{"compound": "Ru", "space_group": "P63/mmc", "system": "Si-C pair (Si on Ru's site and interstitial C), 96-site supercell, 3.37 Å apart, sharing 3 host neighbours, C beside 6 Ru", "method": "r2SCAN", "excess relaxation volume of the pair over the two separated defects combined [Å³]": -0.1, "largest displacement among the host lattice atoms [angstrom]": 0.11, "net Bader charge of silicon [e]": 0.36, "nearest Si–Ru separation [angstrom]": 2.61, "distance of the silicon atom from its nominal lattice position [angstrom]": 0.06, "net Bader charge of carbon [e]": -0.84}